Calculated properties

HSE06 on r²SCAN geometries run on amorphous indium gallium oxide with an atomic In:Ga ratio of 1:5, O atom (bonded to 3 Ga; 3.80 Å from the defect) at an O vacancy with one H 2.2 Å away (charge -1; as H on metal; the missing O was bonded to 3 Ga; the metals nearest to the vacant site are Ga at 1.5 Å, Ga at 1.6 Å, Ga at 2.2 Å, In at 3.2 Å and Ga at 3.4 Å) (remark: such values missed their lab check; a learned potential made the glass; metals trap two of the electrons, and in HSE06 such forms are almost never as stable as charge +1) finished: oxygen-17 quadrupolar coupling C_Q = -5.53 MHz
HSE06 on r²SCAN geometries run on amorphous phase of In-Ga-Zn-O with 1:4:1 cation stoichiometry, O atom (bonded to 1 In, 1 Ga and 1 Zn; 3.96 Å from the defect) at interstitial H (charge +1; as a hydroxyl; nearest metals Ga at 2.4 Å, Zn at 2.5 Å, In at 2.6 Å, In at 2.8 Å and Zn at 3.4 Å) (remark: such values missed their lab check; a learned potential made the glass) finished: oxygen-17 quadrupolar coupling C_Q = 5.73 MHz
DFT (r2SCAN) run on amorphous In-Ga oxide (In:Ga = 2:1), O atom (bonded to 1 In and 2 Ga; 2.31 Å from the defect) at an O vacancy (charge +2; the missing O was bonded to 3 In and 1 Ga; nearest metals In at 2.4 Å, Ga at 2.5 Å, In at 2.5 Å, In at 2.6 Å and Ga at 3.3 Å) (remark: such values missed their lab check; a learned potential made the glass; includes a lasting rearrangement of the glass; the sign means little, as η is near 1) finished: oxygen-17 quadrupolar coupling C_Q = 3.87 MHz, asymmetry ηQ of the quadrupole coupling tensor = 0.98
LAK on r²SCAN geometries run on amorphous In-Ga-Zn oxide (In:Ga:Zn = 2:1:2), O atom (neighbours Zn at 2.00 Å (which has 4 O), Zn at 2.08 Å (6 O), In at 2.11 Å (5 O), In at 2.16 Å (5 O); 2.46 Å from the defect) at an O vacancy (charge +2; the missing O was bonded to 2 In and 1 Zn; nearest metals In at 2.3 Å, Zn at 2.6 Å, Zn at 2.8 Å, In at 2.9 Å and Zn at 3.2 Å) (remark: such values missed their lab check; a learned potential made the glass) finished: oxygen-17 quadrupolar coupling C_Q = 2.19 MHz, asymmetry ηQ of the quadrupole coupling tensor = 0.67
LAK on r²SCAN geometries run on amorphous phase of In-Ga-Zn-O with 1:2:1 cation stoichiometry, O atom (bonded to 2 In and 1 Ga at 1.82 to 2.16 Å), defect-free, melt-quenched sample 7 (remark: such values missed their lab check; a learned potential made the glass) finished: oxygen-17 quadrupolar coupling C_Q = 4.95 MHz
LAK on r²SCAN geometries run on amorphous In-Ga-Zn oxide (In:Ga:Zn = 4:1:1), O atom (bonded to 2 In, 1 Ga and 1 Zn; 2.92 Å from the defect) at interstitial H (charge -1; as H on metal; nearest metals Ga at 1.6 Å, In at 2.8 Å, In at 3.1 Å, In at 3.3 Å and Ga at 3.3 Å) (remark: such values missed their lab check; a learned potential made the glass; usually not the lowest form at this charge) finished: oxygen-17 quadrupolar coupling C_Q = 3.13 MHz
DFT (r2SCAN) run on amorphous phase of In-Ga-Zn-O with 3:1:1 cation stoichiometry, O atom (of a hydroxyl; neighbours Zn at 1.94 Å (which has 4 O), In at 2.29 Å (5 O), In at 2.33 Å (6 O); H at 0.969 Å; 0.97 Å from the defect) at interstitial H (charge +1; as a hydroxyl; nearest metals Zn at 2.3 Å, Zn at 2.5 Å, In at 2.6 Å, In at 2.8 Å and In at 2.8 Å) (remark: such values missed their lab check; a learned potential made the glass; includes a lasting rearrangement of the glass) finished: oxygen-17 quadrupolar coupling C_Q = -6.39 MHz, asymmetry ηQ of the quadrupole coupling tensor = 0.69
r²SCAN with semicore states run on amorphous gallium zinc oxide with an atomic Ga:Zn ratio of 1:2, O atom (bonded to 1 Ga and 2 Zn at 1.81 to 1.93 Å) (the lower in coupling of 2 such), defect-free, melt-quenched sample 7 (remark: such values missed their lab check; a learned potential made the glass) finished: oxygen-17 quadrupolar coupling C_Q = 3.68 MHz